First-principles data

Compound, Symmetry, Case, Functional, Remark, Calculated bandgap [eV]
Ba1 O6 Pb1 Ti2, "P4mm, No. 99", 2 + 2 superlattice, MS2, doubtful, 1.98
As1 Mg1 P1 Sn1, "Cc, No. 9", -, PBEsol, -, 0.84
HfZrCu2Ga2, P-6m2, 2 + 2 superlattice, HSE06, -, 0.00
Hg1 Se2 Sn1, -, "nanosheet, two layers, parallel, Se over Se", HISS, -, 0.26